| crystal | symmetry | system | theory | E(ε) − E(0) [meV atom⁻¹] | uniaxial stress (+ tensile, − compressive) [GPa] |
|---|---|---|---|---|---|
| Mg3 S1 Se1 Te1 | P3m1 | uniaxial strain ∥ [11-20]: +1%, transverse dimensions constant | CHGNet 0.3.0 (machine-learned potential) | 0.465 | 0.534 |